Computed values

When intermetallic Pt2RhSn (space group P4/mmm, no. 123) is calculated with r2SCAN, the mean Bader basin volume (Pt) is 17.3 Å³, the mean Bader basin volume (Rh) is 15.1 Å³ and the mean Bader basin volume (Sn) is 13.6 Å³.